Calculated properties

Crystal; Space group; System; Method; Remark; Result
hydroxylated (0001) surface of hexagonal La2O3 with 10.0 OH groups per nm²; -; "surface O atom (bonded to 2 H and La; donating 2 H bonds to O; 0.5 Å above the adsorbate-free surface's top heavy atom) beside reacted acetylacetone (enol) (split into C5H7O2 (on La) and H (on O)), 0.83 nm⁻² coverage"; r²SCAN+rVV10; "one of several forms of this termination; the surface is metastable, as it has a lower form; other products may be lower"; "min. O-H bond distance 0.97 Å; maximum bond distance r_max(O–H) 1.00 Å; r(O-La) 2.76 Å; shortest donated H···O hydrogen-bond length 1.67 Å"
bare monoclinic HfO2(001); -; ordered monolayer of the thiol C7H8S (R-SH → RS* + H*, R = benzyl, H* on a surface anion), 3.79 molecules per nm², 2 per cell; rev-vdW-DF2; "not checked against measurements; the surface may rebuild to a lower form"; "reaction energy per molecule relative to the uncoated surface and gas-phase molecules (negative = favorable) -1.84 eV; energy change per unit area on reaction of the gas with the uncoated surface (negative if energy is released) -7.0 eV/nm²"
substitutional fluorine impurity (F_O) in an amorphous oxide of In and Zn in the atomic ratio 1:1; -; O site originally coordinated by Zn (1.93 Å) and three In (2.11, 2.13 and 2.62 Å); HISS; "a learned potential made the glass; not checked against measurements; one site in one model"; Fermi level, counted upwards from the conduction band minimum, at which the ion takes two electrons and parts into a neutral O vacancy and a distant ion (charge +1) 0.40 eV
4H-SiC; P63mc; S on C's site next to a vacancy of C, 4H polytype, charge +1, spin 1/2, on the hexagonal site of C and the quasi-cubic site of C, about Cs symmetry, nucleus: S with 4 Si at 2.15 to 2.44 Å, part of the defect, 3.48 Å from the atom with the most spin; r²SCAN on HSE06 geometries; the isotropic part lacks core polarization; "A_iso(³³S) -6.52 MHz; ³³S axial hyperfine coupling constant b (where A∥ = a + 2b) -0.26 MHz"